Calculated properties

- Ca2TiSnSi2O10 [P-1]: HSE06 static dielectric constant κ 15
- Tc2GaAlGeSi [P4mm]: HSEsol static dielectric constant κ 41
- YTiTaO6 [Cm]: r2SCANh static dielectric constant κ 21 [measured: YTiTaO6 (Pbcn): static permittivity 22.1 (ceramic, microwave frequency)]
- Hg2GaSCl2 [C2/m]: HSEsol static dielectric constant κ 9